Calculated properties

| Formula | System | Functional | Remark | Result |
|---|---|---|---|---|
| hydrogen-terminated Si(001)-2×1 surface with one germanium atom just beneath the reaction site | reaction H* + H* → H2(g) (recombinative desorption) at the two atoms of one dimer (Si-H and Si-H), 2.36 nm² cell | transition-state theory on rev-vdW-DF2//r2SCAN+rVV10 | r2SCAN+rVV10 missed its lab check on barriers | log10[k(400 °C)/s⁻¹] -4.9; log10[k(600 °C)/s⁻¹] -0.7; log10[k(800 °C)/s⁻¹] 2.0; log10[k(1000 °C)/s⁻¹] 3.8 |
| clean GaAs(110) | reaction Al (adatom) + Ga (top layer) → Al (top layer) + Ga (adatom) (an adatom's exchange into the top layer), 1.35 nm² cell | transition-state theory on r2SCAN+rVV10 | not checked against measurements | log10[k(400 °C)/s⁻¹] 6.4; log10[k(550 °C)/s⁻¹] 7.6; log10[k(700 °C)/s⁻¹] 8.4 |